a free-standing (110) film of 6 cation layers cut from tetragonal (P42/nmc) ZrO2, indexed on a 3.6 × 3.6 × 5.2 Å cell, with 2 × (O replaced by 2 F) on each face per 26 Å² cell
functional: r²SCAN+rVV10
remark: not checked against measurements; it may have no barrier to the lower form; only metastable
⟨d_M–F⟩ for μ_2-F at the higher-E_vac surface: 2.12 Å
average Bader charge of F bonded to 2 cations at the surface with the higher vacuum level: -0.75 e
⟨d_M–O⟩ for μ_3-O at the higher-E_vac surface: 2.12 Å
average Bader charge of O bonded to 3 cations at the surface with the higher vacuum level: -1.33 e